First-principles data

| Formula | Symmetry | Method | Remark | Result |
|---|---|---|---|---|
| AsIn4P2Sb | P3m1 | GFN1-xTB (tight binding) | without LO-TO splitting | top zone-centre optical mode 335 cm^-1 |
| F6InNaSn | P312 | r²SCAN | - | formation energy per atom -2.62 eV per atom |
| RuGa3 | P42/mnm | r2SCAN+rVV10 | - | formation energy per atom -0.39 eV per atom |
| CdIn3Mg2Sc6 | C2/m | PBEsol | - | cell volume per atom 21.7 Å3/atom |